DFT results

## nickel gold antimonide Ni5Au2Sb [I4/mmm, tetragonal]
PBEsol+SOC results
calculated E_gap: 0.00 eV

## TlPbGeO3F [P-6m2], at 15 GPa
HSE results
atomic volume: 16.4 Å³/atom

## CuReO4 (copper(I) perrhenate) [I4_1cd, tetragonal]
MVS results
calculated smallest direct gap: 1.745 eV

## Al5N2P2As [I-4m2], on the lattice of Al5N2P2Sb
r²SCAN results
electronic DOS in a window of about ±0.2 eV centered on the Fermi energy: 0.064 states/eV per atom